We ran r²SCAN+SOC on cubic Pd₂AgSn (Fm3̄m) and found that its formation energy is -0.4 eV per atom.